First-principles data

compound; case; functional; remark; maximum energy climb along the path through desorption, from any state to a later one [eV]
SiO₂(0001) (α-quartz) with a surface hydroxyl density of 9.7 nm⁻² in the form of geminal silanols; etch step (*O)2SiF2 + HF(g) + H2O(g) → (*O)SiF3 + *OH + H2O(g) (HF breaking the Si-O back bond, with H2O as the proton's relay), 1.44 nm² slab cell; RPBE//r²SCAN+rVV10; "r2SCAN+rVV10 missed its lab check on barriers; a better way to the gas may need less; a higher saddle may lie on the way; a lower path may exist; the saddle covers only a later part of the step"; 1.88